DFT results

According to HSE06 on r2SCAN geometries, an In atom (neighbours O at 2.10, 2.11, 2.15, 2.20 and 2.27 Å; nearest metal Zn at 3.03 Å; 4.53 Å from the defect) at an O vacancy (charge +1; the missing O was bonded to 2 Ga and 1 Zn; nearest metals Ga at 1.7 Å, Zn at 1.9 Å, In at 2.8 Å, Ga at 2.8 Å and In at 3.4 Å) in am-InGaZnO4 (remark: not checked against measurements; a learned potential made the glass; this method's Ga and In couplings were 30 to 70% too small in two measured radicals; the isotropic part lacks core polarization; this form is never the stable one in HSE06) has a ¹¹⁵In isotropic hyperfine coupling constant of 109 MHz, an A_min(¹¹⁵In) (hyperfine principal value of smallest magnitude) of 106 MHz, an A_mid(¹¹⁵In) (hyperfine principal value of intermediate magnitude) of 106 MHz and a ¹¹⁵In A-tensor principal value (largest by absolute value) of 114 MHz.